formula, symmetry, system, functional, remark, result
molybdenum silicide (MoSi2), I4/mmm, gallium at the silicon position, RPBE, not checked against measurements, defect formation energy relative to the lowest-energy Ga site at the Mo-rich limit where a native defect becomes spontaneous 0.00 eV; defect formation energy relative to the lowest-energy Ga site at the Si-rich limit where a native defect becomes spontaneous 0.81 eV; ΔE_f relative to the most stable Ga site (midpoint chemical potentials) 0.00 eV
nickel silicide (NiSi), Pnma, gallium at the nickel position, DFT (PBEsol), not checked against measurements, defect formation energy relative to the lowest-energy Ga site at the Ni-rich limit where a native defect becomes spontaneous 3.79 eV; defect formation energy relative to the lowest-energy Ga site at the Si-rich limit where a native defect becomes spontaneous 0.00 eV; ΔE_f relative to the most stable Ga site (midpoint chemical potentials) 1.73 eV